We ran PBE0-D3(BJ)//ωB97X-D3(BJ) on the gas-phase dissociative electron attachment e⁻ + TaHCl2 → TaHCl⁻ + Cl (remark: not checked against measurements; a ground state's spin is unsure) and found that its 0 K thermochemical limit for the reaction is 4.06 eV.
We ran r2SCAN-D4//ωB97X-D3(BJ) on the CrOF⁺ + F + 2e⁻ channel in electron ionization of gaseous CrOF2 (remark: not checked against measurements) and found that its 0 K thermochemical limit for the reaction is 14.50 eV.
When the gas-phase ion-pair formation e⁻ + TiF2(OH) → TiF2⁺ + OH⁻ + e⁻ is calculated with B2GP-PLYP-D3(BJ)//ωB97X-D3(BJ) (remark: not checked against measurements), the 0 K thermochemical limit for the reaction is 11.33 eV.
When the gas-phase dissociative ionization e⁻ + GaMe(nPr) → Ga(nPr) + CH3⁺ + 2 e⁻ is calculated with r2SCAN-D4//ωB97X-D3(BJ) (remark: not checked against measurements), the 0 K thermochemical limit for the reaction is 11.64 eV.
When dissociative attachment (e + IrH → Ir + H⁻, gas phase) is calculated with PBE0-D3(BJ)//ωB97X-D3(BJ) (remark: not checked against measurements; includes a large, rough spin-orbit shift), the 0 K thermochemical limit for the reaction is 2.38 eV.
When the gas-phase dissociative electron attachment e⁻ + WF5(NHMe) → WF5 + NHMe⁻ is calculated with r2SCAN-D4//ωB97X-D3(BJ) (remark: not checked against measurements), the 0 K thermochemical limit for the reaction is 3.18 eV.
We ran r2SCAN-D4//ωB97X-D3(BJ) on the gas-phase ion-pair formation e⁻ + InMe2(Me-amd) → InMe2⁺ + Me-amd⁻ + e⁻ (Me-amd: N,N'-dimethylacetamidinato) (remark: not checked against measurements) and found that its 0 K thermochemical limit for the reaction is 7.72 eV.
When the gas-phase dissociative electron attachment e⁻ + RuI(CO)4 → Ru(CO)4⁻ + I is calculated with r2SCAN-D4//ωB97X-D3(BJ) (remark: not checked against measurements), the 0 K thermochemical limit for the reaction is -0.14 eV.
When the gas-phase dissociative electron attachment e⁻ + ZnEt(OEt) → Zn(OEt) + C2H5⁻ is calculated with PBE0-D3(BJ)//ωB97X-D3(BJ) (remark: not checked against measurements), the 0 K thermochemical limit for the reaction is 3.22 eV.
We ran ωB97M-V//ωB97X-D3(BJ) on the gas-phase dissociative electron attachment e⁻ + WO2H(OiPr) → WO2H⁻ + OiPr (remark: not checked against measurements; a ground state's spin is unsure; spin-contaminated) and found that its 0 K thermochemical limit for the reaction is 2.91 eV.
We ran ωB97M-V//ωB97X-D3(BJ) on the gas-phase ion-pair formation e⁻ + In(NMe2)3 → In(NMe2)2⁺ + NMe2⁻ + e⁻ (remark: not checked against measurements; a ground state's spin is unsure) and found that its 0 K thermochemical limit for the reaction is 8.27 eV.
We ran PBE0-D3(BJ)//ωB97X-D3(BJ) on the gas-phase dissociative electron attachment e⁻ + WO2Me2 → W(O)Me2 + O⁻ (remark: not checked against measurements; a ground state's spin is unsure) and found that its 0 K thermochemical limit for the reaction is 6.17 eV.